DFT results

scheelite-type SrMoO4 in I41/a, +1.5% biaxial strain in the (001) plane, other dimensions held / TASK / calculated lowest direct band-gap energy E<sub>dir</sub> 4.637 eV
Cs5F4I in C2/m / DD-r²SCANH / calculated lowest direct band-gap energy E<sub>dir</sub> 6.301 eV
NaBrF2 in P63/mmc, at 16 GPa / GW (G0W0 from r²SCAN) / calculated lowest direct band-gap energy E<sub>dir</sub> 4.313 eV
rhombohedral MgCdSeTe in R3m, at 1 GPa / r²SCANh / calculated lowest direct band-gap energy E<sub>dir</sub> 2.050 eV
monoclinic MgAg<sub>2</sub>SnSSe<sub>3</sub> in Cm / DFT-PBEsol (remark: doubtful: the gap is so narrow that the bands may be crossed or inverted) / calculated lowest direct band-gap energy E<sub>dir</sub> 0.064 eV
trigonal Al<sub>3</sub>NP<sub>2</sub> in P3m1, -1% biaxial strain in the (0001) plane / DFT-HSE06 / calculated lowest direct band-gap energy E<sub>dir</sub> 0.845 eV / strain-induced change in total energy 2.295 meV per atom / average in-plane stress (tensile positive) -2.199 GPa
orthorhombic Ba<sub>2</sub>SiO<sub>4</sub> in Fddd / DFT-HSE06 / calculated lowest direct band-gap energy E<sub>dir</sub> 5.769 eV
trigonal MgCd<sub>2</sub>S<sub>3</sub> (magnesium cadmium sulfide) in P-3m1, +4.5% biaxial strain in the (0001) plane / DFT-HSE06 / calculated lowest direct band-gap energy E<sub>dir</sub> 2.413 eV